Within rev-vdW-DF2//r2SCAN+rVV10, the ZrCl4/amorphous HfO2 adsorption system with a bare substrate (coverage 0.84 per nm², reacted: split into ZrCl3 (on Hf and O) and Cl (on Hf), 1 Zr-Cl bond opened) (remark: not checked against measurements; one small patch, and a learned potential made the glass; other products may be lower) is found to have a reactive adsorption energy from the gas (negative if exothermic) of -3.43 eV.

Within r2SCAN+rVV10, H2 adsorbate on a clean GaN(10-10) substrate (coverage 1.01 per nm², reacted: split into H (on N) and H (on Ga), 1 H-H bond opened) (remark: not checked against measurements; other products may be lower) is found to have a reactive adsorption energy from the gas (negative if exothermic) of -1.45 eV.

Within rev-vdW-DF2//r2SCAN+rVV10, CF2 adsorbed on Ge(100)-(2×1), with one SH and one H on each dimer, and every SH on the same side of the row (coverage 0.78 per nm², reacted: CHF2 (with H from the surface, on Ge)) (remark: not checked against measurements; other products may be lower) is found to have a reactive adsorption energy from the gas (negative if exothermic) of -2.60 eV.

Within ωB97M-V//r2SCAN+rVV10, ClF3 adsorbed on fluorinated bixbyite In2O3(111) with 3.4 bridging F per nm² (coverage 0.56 per nm², reacted: split into FCl (on O) and 2 × F (on In), 2 Cl-F bonds opened) (remark: not checked against measurements; other products may be lower) is found to have a reactive adsorption energy from the gas (negative if exothermic) of -2.92 eV.